DFT results

| Crystal | System | Functional | Remark | ¹¹⁵In NQCC (C_Q) [MHz] |
|---|---|---|---|---|
| amorphous InGaZnO4 | In atom (bonded to 5 O at 2.07 to 2.22 Å), pristine structure from quench run 4 | HSE06 on r2SCAN geometries | such values missed their lab check, which had only other elements; a learned potential made the glass; the sign means little, as η is near 1 | 266 |